Computed values

When Al2Ir5La in I4/mmm (in the LaPt5Al2 lattice) is calculated with PBEsol+SOC, the D(E) averaged from about 0.2 eV below to about 0.2 eV above EF is 0.785 states/eV per atom.
When Gd2GeNi2Si5 in Amm2 is calculated with HSE06, the D(E) averaged from about 0.2 eV below to about 0.2 eV above EF is 0.223 states/eV per atom, the spin polarization near the Fermi level is 8.25 % and the largest on-site spin moment is 7.097 μ_B.
When Ta2Nb3W in R-3m is calculated with LAK, the D(E) averaged from about 0.2 eV below to about 0.2 eV above EF is 0.283 states/eV per atom.
We ran HSEsol on In2Se in C2/m (in the In2Te lattice) and found that its D(E) averaged from about 0.2 eV below to about 0.2 eV above EF is 0.148 states/eV per atom.
We ran TM on Ag2Au3Sn in R32 (in the Au3In2Sn lattice) (remark: doubtful: it relaxed to a cell whose proportions differ from the given one's by over 8%) and found that its D(E) averaged from about 0.2 eV below to about 0.2 eV above EF is 0.355 states/eV per atom.
We ran optPBE-vdW on AlCuPt2 in Cmmm and found that its D(E) averaged from about 0.2 eV below to about 0.2 eV above EF is 0.298 states/eV per atom, its Fermi velocity averaged over the Fermi surface is 7.543 10⁵ m/s and its relative energy vs. the P4/mmm polymorph is 37.58 meV atom⁻¹.
We ran HISS on Ag2AuBaZn in I4mm and found that its D(E) averaged from about 0.2 eV below to about 0.2 eV above EF is 0.376 states/eV per atom.
We ran HSE06 on AlAsIn3N3 in Pm and found that its D(E) averaged from about 0.2 eV below to about 0.2 eV above EF is 0.068 states/eV per atom.
We ran BEEF-vdW on TiV2Si6 in C222 and found that its D(E) averaged from about 0.2 eV below to about 0.2 eV above EF is 0.346 states/eV per atom.
We ran PBEsol+SOC on GaZr3 in Pm-3m (in the Zr3Sn lattice) and found that its D(E) averaged from about 0.2 eV below to about 0.2 eV above EF is 0.784 states/eV per atom and its Fermi velocity averaged over the Fermi surface is 3.325 10⁵ m/s.
When ScTa5 in Cmmm is calculated with OFR2, the D(E) averaged from about 0.2 eV below to about 0.2 eV above EF is 1.458 states/eV per atom.
When InLaYZn in F-43m is calculated with PBEsol, the D(E) averaged from about 0.2 eV below to about 0.2 eV above EF is 0.907 states/eV per atom and the Fermi velocity averaged over the Fermi surface is 2.538 10⁵ m/s.
We ran LDA on CoLa2NiRh2 in C2/m (uniaxial ε_[010] = +1.6%, ε⊥ = 0) and found that its D(E) averaged from about 0.2 eV below to about 0.2 eV above EF is 0.842 states/eV per atom.
When AsIrLa in I4_1md ((100)-plane biaxial strain: +1%) is calculated with vdW-DF-C09, the D(E) averaged from about 0.2 eV below to about 0.2 eV above EF is 0.580 states/eV per atom.
When SrCa2LaIr in P4/mmm is calculated with PBEsol, the D(E) averaged from about 0.2 eV below to about 0.2 eV above EF is 0.734 states/eV per atom, the shear modulus (VRH average) is 19.46 GPa, the E_VRH is 49.67 GPa, the elastic stiffness constant C11 is 62.48 GPa, the elastic stiffness constant C12 is 15.18 GPa and the elastic stiffness constant C13 is 20.40 GPa.
We ran BEEF-vdW on SSc2Te in R3m ((11-20)-plane biaxial strain: +2%) (remark: doubtful: the average over energy may be far from the value at the Fermi level itself, and can even change the other way) and found that its D(E) averaged from about 0.2 eV below to about 0.2 eV above EF is 0.266 states/eV per atom.
We ran HSE06 on InZn in Pmmn (in the InSn lattice) and found that its D(E) averaged from about 0.2 eV below to about 0.2 eV above EF is 0.455 states/eV per atom and its Fermi velocity averaged over the Fermi surface is 11.26 10⁵ m/s.
When In2Mg6Sr in P4/mmm is calculated with PBEsol+SOC, the D(E) averaged from about 0.2 eV below to about 0.2 eV above EF is 0.406 states/eV per atom.
We ran LDA on Nb2WB6 in R-3m and found that its D(E) averaged from about 0.2 eV below to about 0.2 eV above EF is 0.395 states/eV per atom.
We ran OFR2 on GaNZr2 in R-3m and found that its D(E) averaged from about 0.2 eV below to about 0.2 eV above EF is 0.383 states/eV per atom and its Fermi velocity averaged over the Fermi surface is 4.602 10⁵ m/s.
We ran HSE06 on GeIrPtSi in Pmc2_1 and found that its D(E) averaged from about 0.2 eV below to about 0.2 eV above EF is 0.105 states/eV per atom.
When Ge5Sn in I-4m2 is calculated with r2SCAN, the D(E) averaged from about 0.2 eV below to about 0.2 eV above EF is 0.016 states/eV per atom.
We ran rev-vdW-DF2 on Cu3Ir2Pt in P-6m2 (+2.25% equibiaxial strain in (0001), other strain components zero) and found that its D(E) averaged from about 0.2 eV below to about 0.2 eV above EF is 1.209 states/eV per atom, its energy relative to the unstrained structure is 23.08 meV atom⁻¹ and its mean biaxial stress (tension positive) is 11.41 GPa.
We ran r2SCAN on Cu2SiSr in P6_3/mmc and found that its D(E) averaged from about 0.2 eV below to about 0.2 eV above EF is 0.326 states/eV per atom.
When AlMo2Ni in Cmmm is calculated with r2SCAN (remark: doubtful), the D(E) averaged from about 0.2 eV below to about 0.2 eV above EF is 0.553 states/eV per atom.
We ran HISS on TaW2 in Fd-3m (in the TaV2 lattice) and found that its D(E) averaged from about 0.2 eV below to about 0.2 eV above EF is 0.503 states/eV per atom.
When Sc2NiZn in Amm2 is calculated with r2SCAN, the D(E) averaged from about 0.2 eV below to about 0.2 eV above EF is 0.798 states/eV per atom and the Fermi velocity averaged over the Fermi surface is 2.704 10⁵ m/s.
We ran r2SCAN+D3(BJ)-ATM on h-Al2Ti ((100)-plane biaxial strain: -1%) and found that its D(E) averaged from about 0.2 eV below to about 0.2 eV above EF is 0.403 states/eV per atom, its energy relative to the unstrained structure is 2.479 meV atom⁻¹ and its mean biaxial stress (tension positive) is -2.588 GPa.
We ran PBEsol+SOC on InLu2 in P6_3/mmc (in the Y2In lattice) and found that its D(E) averaged from about 0.2 eV below to about 0.2 eV above EF is 1.150 states/eV per atom.
When HgS in Fm-3m (on the lattice of PbS) is calculated with r2SCAN, the D(E) averaged from about 0.2 eV below to about 0.2 eV above EF is 0.597 states/eV per atom and the Fermi velocity averaged over the Fermi surface is 3.996 10⁵ m/s.
When Heusler LuPd2Sn ([001]–[110] shear strain: +2.25%) is calculated with optPBE-vdW, the D(E) averaged from about 0.2 eV below to about 0.2 eV above EF is 0.458 states/eV per atom, the Fermi velocity averaged over the Fermi surface is 5.759 10⁵ m/s, the isotropically averaged Drude plasma energy is 4.880 eV, the ρ × λ (directional average) is 13.56 10⁻¹⁶ Ω m², the energy relative to the unstrained structure is 0.996 meV atom⁻¹ and the stress in shear is 0.798 GPa.
When CrO2Sn in P6_3/mmc ((11-20)-plane biaxial strain: +1.5%) is calculated with HSE06, the D(E) averaged from about 0.2 eV below to about 0.2 eV above EF is 0.084 states/eV per atom, the spin polarization near the Fermi level is -0.53 %, the largest on-site spin moment is 2.669 μ_B, the energy relative to the unstrained structure is 5.410 meV atom⁻¹ and the mean biaxial stress (tension positive) is 4.694 GPa.